{"compound": "Nb6 Pd1 W1", "space_group": "I4/mmm", "method": "r²SCAN", "V/N [Å3/atom]": 17.4}
{"compound": "Ga2 Mg2 S3 Se2", "space_group": "P-3m1", "method": "r2SCAN+rVV10", "K [GPa]": 39.5}
{"compound": "Bi2 Cs3 S6 Tm1", "space_group": "C2/m", "method": "r2SCAN+rVV10", "V/N [Å3/atom]": 29.3}
{"compound": "Pd2 Si3 Y3", "space_group": "Cmcm", "method": "r²SCAN", "shortest Si–Si distance [Å]": 2.46, "minimum palladium–silicon bond distance d_min [Å]": 2.48, "minimum yttrium–silicon bond distance d_min [Å]": 3.00}